DFT results

We ran CAM-B3LYP on Cs2ZnGe3S8 (P2_1/c) (geometry from r2SCAN plus rVV10 nonlocal correlation) (remark: it relaxed far from the starting structure) and found that its calculated direct band gap is 6.09 eV. We ran B3LYP on 1:2 ordered perovskite barium magnesium tantalate (using the r²SCAN-relaxed structure) and found that its calculated direct band gap is 5.42 eV.